Simulation summary

Cu5Au2Zn5 (C2/m); r2SCAN; interband ε2 (3 eV) 10; interband ε2 (5 eV) 5.0
Ca2Ag3Al (P63/mmc); r2SCAN; interband ε2 (0.5 eV) 113; interband ε2 (0.75 eV) 76; interband ε2 (1 eV) 41; interband ε2 (1.25 eV) 24; interband ε2 (1.5 eV) 15; interband ε2 (2 eV) 14
TaNb4Ga3 (I4/mcm); r2SCAN; interband ε2 (0.5 eV) 79; interband ε2 (0.75 eV) 40; interband ε2 (1 eV) 32; interband ε2 (1.25 eV) 30; interband ε2 (1.5 eV) 30; interband ε2 (2 eV) 23
Pt8Cu2Au (C2/m); r2SCAN; interband ε2 (0.5 eV) 179; interband ε2 (0.75 eV) 114; interband ε2 (1 eV) 82; interband ε2 (1.25 eV) 58; interband ε2 (1.5 eV) 41; interband ε2 (2 eV) 24